Computed values

* Sr4Po3S [Pm-3m, No. 221]: optB88-vdW (remark: doubtful: the cell and its end members may not have kept one structure) ΔH_mix relative to SrPo (Fm-3m) and SrS (Fm-3m) 102.0 meV per atom